Simulation summary

In5Ga3Te3Se5 (P1), neutral Te vacancy (site 3 of 3), 32-atom cell, from the pure elements
functional: rVV10
defect formation enthalpy ΔHf: 1.68 eV

Ta3GaC2 (P6_3/mmc), V_C^{0}, 48-site supercell, all Δμ = 0 relative to the elemental phases
functional: DFT (r2SCAN)
defect formation enthalpy ΔHf: 1.97 eV

Mg4RhGa (I4/mcm), V_Ga^{0}, 24-site supercell, all Δμ = 0 relative to the elemental phases
functional: PET-OMAD-S (machine-learned potential)
defect formation enthalpy ΔHf: 1.37 eV

Hf2RuSi2 (P4/mbm), neutral Si interstitial, 30-atom cell, from the pure elements
functional: DFT (r2SCAN)
defect formation enthalpy ΔHf: 1.40 eV

Pb5SnTe6 (P2/m), Te_Pb^{0} (site 2 of 3), 24-site supercell, all Δμ = 0 relative to the elemental phases
functional: PET-OMAD-S (machine-learned potential)
defect formation enthalpy ΔHf: 1.58 eV

Sc2Se (P-3m1), neutral Se vacancy, 27-atom cell, Se-rich
functional: hybrid DFT (HSE06)
remark: doubtful: it includes the strain energy of another functional's geometry
defect formation enthalpy ΔHf: 4.19 eV

HfWO5 (Pm), V_O^{0} (site 5 of 10), 28-site supercell, all Δμ = 0 relative to the elemental phases
functional: hybrid DFT (HSE06)
remark: doubtful: it includes the strain energy of another functional's geometry
defect formation enthalpy ΔHf: 3.86 eV

HfSn3S8 (Pm), V_Sn^{0} (site 1 of 3), 24-site supercell, all Δμ = 0 relative to the elemental phases
functional: optB88-vdW
remark: doubtful: it includes the strain energy of another functional's geometry
defect formation enthalpy ΔHf: 4.09 eV

Ta2WMo (Fm-3m), W_Mo^{0}, 32-site supercell, all Δμ = 0 relative to the elemental phases
functional: rMS-RPBEl
remark: doubtful: it includes the strain energy of another functional's geometry
defect formation enthalpy ΔHf: 0.17 eV

TiSnS3Se, V_Sn^{0} in a sheet, 36-site supercell, all Δμ = 0 relative to the elemental phases
functional: PET-OMat-S (machine-learned potential)
defect formation enthalpy ΔHf: 2.36 eV

Ti3Te (Pm-3n), Te_Ti^{0}, 32-atom supercell, Ti-rich conditions
functional: SOGGA
remark: doubtful: it includes the strain energy of another functional's geometry
defect formation enthalpy ΔHf: 1.93 eV

Y2Sc3GaN6 (C2/m), V_Sc^{0} (site 2 of 2), 36-site supercell, all Δμ = 0 relative to the elemental phases
functional: MACE-MPA-0 (machine-learned potential)
defect formation enthalpy ΔHf: 7.13 eV

Al3As2Sb (P1), V_As^{0} (site 1 of 4), 24-site supercell, all Δμ = 0 relative to the elemental phases
functional: PET-OMAD-S+D3(BJ) (machine-learned potential)
defect formation enthalpy ΔHf: 3.57 eV

Pt4NiCu11 (Fmmm), Pt_Cu^{0} (site 5 of 5), 32-site supercell, all Δμ = 0 relative to the elemental phases
functional: hybrid DFT (HSE06)
remark: doubtful: it includes the strain energy of another functional's geometry
defect formation enthalpy ΔHf: 0.20 eV

NbW2MoS8 (Pmm2), S_W^{0} (site 1 of 2), 24-site supercell, all Δμ = 0 relative to the elemental phases
functional: HSE06+D3(BJ)
remark: doubtful: it includes the strain energy of another functional's geometry
defect formation enthalpy ΔHf: 5.91 eV

In3AlAs4 (R-3m), Al_In^{0} (site 1 of 2), 32-site supercell, all Δμ = 0 relative to the elemental phases
functional: DFT (r2SCAN)
defect formation enthalpy ΔHf: -0.03 eV

Ta4AuC2P (P-6m2), neutral Au vacancy, 32-atom cell, from the pure elements
functional: DFT-PBEsol
defect formation enthalpy ΔHf: 2.50 eV

Hf2AlN (R-3m), neutral Hf vacancy, 28-atom cell, from the pure elements
functional: hybrid DFT (HSE06)
remark: doubtful: it includes the strain energy of another functional's geometry
defect formation enthalpy ΔHf: 2.48 eV

Ir3PtNi4Si8 (Pm), V_Ir^{0} (next to 4 Ir and 6 Si), 32-site supercell, all Δμ = 0 relative to the elemental phases
functional: PET-OMat-S (machine-learned potential)
defect formation enthalpy ΔHf: 1.64 eV

Y4CSn2 (I4/mmm), neutral Y vacancy (10-fold site), 35-atom cell, from the pure elements
functional: DFT (r2SCAN)
defect formation enthalpy ΔHf: 3.79 eV

ScIn4GaN6 (P3), Ga_In^{0} (site 1 of 2), 36-site supercell, all Δμ = 0 relative to the elemental phases
functional: DFT (r2SCAN)
defect formation enthalpy ΔHf: -0.93 eV

TaNb5As2P4 (Cm), V_As^{0} (site 1 of 2), 36-site supercell, all Δμ = 0 relative to the elemental phases
functional: SevenNet-l3i5 (machine-learned potential)
defect formation enthalpy ΔHf: 2.93 eV

Ti3Al (I4/mmm), V_Al^{0}, 36-atom supercell, Ti-rich conditions
functional: hybrid DFT (HSE06)
remark: doubtful: it includes the strain energy of another functional's geometry
defect formation enthalpy ΔHf: 2.71 eV

YbNi2Ge2 (I4/mmm), B_i^{0}, 25-site supercell, all Δμ = 0 relative to the elemental phases
functional: AM05
remark: doubtful: it includes the strain energy of another functional's geometry
defect formation enthalpy ΔHf: 1.42 eV